Computed values

[r2SCAN+rVV10] LaAuBi2 (I4/mmm): shear modulus = 22.7 GPa, modulus of elasticity = 61.3 GPa, Poisson's ratio = 0.35, ρ_calc = 11.3 g/cm³, incompressibility K = 66.3 GPa, elastic anisotropy index Aᵁ = 0.81